Calculated properties

Crystal, Space group, Case, Theory, Result, observed
CO2Sc3, C2/m, -, r2SCAN, density ρ 4.28 g cm⁻³; energy relative to the most stable decomposition products -45 meV per atom; E_coh 6.79 eV per atom; density of states at the Fermi level 0.22 per eV per atom, -
GeHf2, I4/mcm, -, r2SCAN, density ρ 12.39 g cm⁻³; energy relative to the most stable decomposition products -55 meV per atom; E_coh 6.25 eV per atom; density of states at the Fermi level 0.37 per eV per atom, -
O5SrV2, Pmmn, -, r²SCAN+U+rVV10, density ρ 4.31 g cm⁻³; energy relative to the most stable decomposition products 8 meV per atom, -
Sn6Sr2Zn3, Cmcm, -, r2SCAN, density ρ 6.30 g cm⁻³; energy relative to the most stable decomposition products 13 meV per atom; E_coh 2.82 eV per atom; density of states at the Fermi level 0.24 per eV per atom, -
Ca2IrO6Ru, P21/c, -, r2SCAN, density ρ 6.85 g cm⁻³; energy relative to the most stable decomposition products 13 meV per atom; E_coh 5.44 eV per atom; density of states at the Fermi level 0.05 per eV per atom, -
Ga2Te5, I4/m, -, r²SCAN+rVV10, density ρ 5.87 g cm⁻³; energy relative to the most stable decomposition products -15 meV per atom; E_coh 2.94 eV per atom, density 5.85 g/cm³ (tetragonal)
Cd3Ga2Se6, R3, -, r²SCAN+rVV10, density ρ 5.29 g cm⁻³; energy relative to the most stable decomposition products 50 meV per atom; E_coh 3.07 eV per atom, -
Sr5Cu2O8, I4/mmm, -, r2SCAN, density ρ 5.43 g cm⁻³; energy relative to the most stable decomposition products 36 meV per atom; E_coh 4.90 eV per atom, -
Rb2Ba(CO3)2, R-3m, -, r2SCAN, density ρ 3.75 g cm⁻³; energy relative to the most stable decomposition products 25 meV per atom; E_coh 5.37 eV per atom, -
In4Rb, I4/mmm, -, r2SCAN, density ρ 5.82 g cm⁻³; energy relative to the most stable decomposition products -30 meV per atom; E_coh 2.31 eV per atom; density of states at the Fermi level 0.30 per eV per atom, -
MnS2Zn, P3m1, -, r2SCAN, density ρ 3.73 g cm⁻³; energy relative to the most stable decomposition products 17 meV per atom; E_coh 3.69 eV per atom, -
γ-Fe2O6W, -, -, r²SCAN+U, density ρ 6.82 g cm⁻³; energy relative to the most stable decomposition products 10 meV per atom, -
scheelite-type IO4Rb, -, -, r2SCAN, density ρ 4.02 g cm⁻³; energy relative to the most stable decomposition products 93 meV per atom; E_coh 2.98 eV per atom, density 3.918 g/cm³ (289 K)
CuFe2Ge2, Pmma, -, r2SCAN, density ρ 7.88 g cm⁻³; energy relative to the most stable decomposition products 52 meV per atom; E_coh 4.19 eV per atom; density of states at the Fermi level 0.28 per eV per atom, -
Sr2NiRh2, Cmce, -, PBEsol, density ρ 6.92 g cm⁻³; energy relative to the most stable decomposition products 40 meV per atom; density of states at the Fermi level 0.85 per eV per atom, -
Ni4O(PO4)2, P21/c, -, r²SCAN+U, density ρ 4.67 g cm⁻³; energy relative to the most stable decomposition products 38 meV per atom, -
AgTe2, Pa-3, -, r²SCAN+rVV10, density ρ 7.15 g cm⁻³; energy relative to the most stable decomposition products 10 meV per atom; E_coh 2.76 eV per atom; density of states at the Fermi level 0.59 per eV per atom, -
Ba3FeNb2O9, P-3m1, -, r2SCAN, density ρ 6.45 g cm⁻³; energy relative to the most stable decomposition products -3 meV per atom; E_coh 6.26 eV per atom, -
CaP2Si, I-42d, -, r2SCAN, density ρ 2.49 g cm⁻³; energy relative to the most stable decomposition products 27 meV per atom; E_coh 4.18 eV per atom, -
CNb2Si, P63/mmc, -, r2SCAN, density ρ 6.74 g cm⁻³; energy relative to the most stable decomposition products 65 meV per atom; E_coh 6.90 eV per atom; density of states at the Fermi level 0.30 per eV per atom, -
CuMn2O8P2, P-1, -, r²SCAN+U, density ρ 3.93 g cm⁻³; energy relative to the most stable decomposition products -17 meV per atom, -
Co3GaPr3, Cmcm, non-spin-polarized, r2SCAN, density ρ 7.81 g cm⁻³; density of states at the Fermi level 1.233 per eV per atom, -
BaO6V2, C222, -, r2SCAN, density ρ 3.92 g cm⁻³; energy relative to the most stable decomposition products -14 meV per atom; E_coh 6.00 eV per atom, -
ErLiS2, R-3m, -, r²SCAN+rVV10, density ρ 5.05 g cm⁻³; energy relative to the most stable decomposition products -69 meV per atom, -
C3H8S2, P21/c, -, r²SCAN+D4, density ρ 1.35 g cm⁻³; energy relative to the most stable decomposition products 68 meV per atom, -
Gd4Se3Sn, I4/mmm, -, HSE06, density ρ 7.75 g cm⁻³; energy relative to the most stable decomposition products -3 meV per atom, -
Co5Ga6Mn, Immm, -, r2SCAN, density ρ 8.82 g cm⁻³; energy relative to the most stable decomposition products 42 meV per atom; E_coh 3.83 eV per atom; density of states at the Fermi level 0.31 per eV per atom, -
Mn2Pd3, I4/mmm, -, r2SCAN, density ρ 9.63 g cm⁻³; energy relative to the most stable decomposition products 18 meV per atom; E_coh 4.23 eV per atom; density of states at the Fermi level 0.28 per eV per atom, -
Ga3InO6, Cm, -, r²SCAN+rVV10, density ρ 6.11 g cm⁻³; energy relative to the most stable decomposition products 102 meV per atom; E_coh 4.87 eV per atom, -
tetragonal H2Ti, -, -, r2SCAN, density ρ 3.89 g cm⁻³; energy relative to the most stable decomposition products -58 meV per atom; E_coh 3.66 eV per atom; density of states at the Fermi level 0.29 per eV per atom, density 3.9 g/cm³ (tetragonal); H2Ti (phase not stated): cohesive energy 3.59 eV per atom
monoclinic Cu2S3Si, Cc, -, r2SCAN, density ρ 3.99 g cm⁻³; energy relative to the most stable decomposition products 6 meV per atom; E_coh 4.10 eV per atom, density 3.63 g/cm³ (low-temperature)
Ti4AlGe6Si, I-4m2, -, r2SCAN, density ρ 6.02 g cm⁻³; energy relative to the most stable decomposition products 19 meV per atom; E_coh 4.65 eV per atom; density of states at the Fermi level 0.22 per eV per atom, -